Within DFT (PBE), In₃NPSb (P3m1) is found to have a ΔEf of 0.15 eV/atom.
HfZrS2TeSe (Pm) (1 + 1 superlattice) was studied in r2SCAN meta-GGA (remark: doubtful: it includes the strain energy of another functional's geometry), where its ΔEf equals -1.53 eV/atom.
Within optB86b-vdW, In3GaTeSeS2 (P3m1) (1 + 1 superlattice) (remark: doubtful: it includes the strain energy of another functional's geometry) is found to have a ΔEf of -0.49 eV/atom.
Ga4SbPAs2 (Pm) (1 + 1 superlattice) was studied in DFT (PBEsol), where its ΔEf equals -0.24 eV/atom.
Within DFT (PBEsol), TaNb₃BiAsP₂ (Pm) (2 + 2 superlattice) is found to have a ΔEf of -0.56 eV/atom.
TaWSe₂S₂ (P3m1) (4 + 4 superlattice) was studied in DFT (PBE) (remark: doubtful: it includes the strain energy of another functional's geometry), where its ΔEf equals -0.81 eV/atom.
TiSe2 (I-42d) was studied in PW91, where its ΔEf equals -0.88 eV/atom.
Within DFT (PBE), Li₂MgAg (P4/mmm) (1 + 1 superlattice) is found to have a ΔEf of -0.17 eV/atom.
MgGeAsP (I2₁2₁2₁) (1 + 1 superlattice) was studied in DFT (PBEsol), where its ΔEf equals -0.26 eV/atom.
Within MACE-MPA-0 (machine-learned potential), AlInB2N4 (P3m1) (3 + 3 superlattice) is found to have a ΔEf of -0.40 eV/atom.
Na₄SiGeO₆ (Cm) (1 + 1 superlattice) was studied in MACE-MPA-0 (machine-learned potential), where its ΔEf equals -2.21 eV/atom.
Within DFT (PBEsol), Cu₂ClBr (Pmc2₁) is found to have a ΔEf of -0.37 eV/atom.
Li₂TaNbO₆ (R3) was studied in DFT (PBEsol), where its ΔEf equals -2.73 eV/atom.
Al₆SnAu (P4/nmm) (2 + 2 superlattice) was studied in rSCAN (remark: doubtful: it includes the strain energy of another functional's geometry), where its ΔEf equals 0.07 eV/atom.
Within PET-OMat-S (machine-learned potential), Fe₃Ni (P4/mmm) is found to have a ΔEf of 0.03 eV/atom.
Cu3Sn (P63/mmc) was studied in r2SCAN meta-GGA (remark: doubtful: it includes the strain energy of another functional's geometry), where its ΔEf equals 0.03 eV/atom. In the lab, Cu3Sn (phase not stated) shows a formation enthalpy of -8 kcal/mol.
MnPtTe₂ (Pmma) was studied in r2SCAN meta-GGA (remark: doubtful: it includes the strain energy of another functional's geometry), where its ΔEf equals -0.19 eV/atom.
HfZrN2 (C2/m) was studied in DFT (PBE), where its ΔEf equals -1.70 eV/atom.
MnFeNi₂ (I4/mmm) was studied in PET-OMat-S (machine-learned potential), where its ΔEf equals -0.03 eV/atom.
LaYCF (R3m) (1 + 1 superlattice) was studied in DFT (PBEsol), where its ΔEf equals -1.55 eV/atom.
Within MACE-MPA-0 (machine-learned potential), chalcopyrite CdGeAs2 (I-42d) is found to have a ΔEf of -0.10 eV/atom. In experiments on it, the formation enthalpy is -64.8 kJ/mol.
Within DFT (PBE), D022 TaGa₃ is found to have a ΔEf of -0.16 eV/atom.
Within PBE+D2, Al₂GaP₂As (Imm2) (remark: doubtful: it includes the strain energy of another functional's geometry) is found to have a ΔEf of -0.50 eV/atom.
Within PET-OMat-S (machine-learned potential), a 2D sheet of GeScSbSe₄ (remark: doubtful: it includes the strain energy of another functional's geometry) is found to have a ΔEf of -0.40 eV/atom.